DFT results

Q: What does PBEsol+D3 give for AlIn5N6 (space group P3m1, No. 156) (ε_biax = +1.5% in the (0001) plane)?
A: The ΔE vs. the undeformed cell is 4.919 meV atom⁻¹ and the mean in-plane stress σ∥ (positive = tensile) is 3.510 GPa.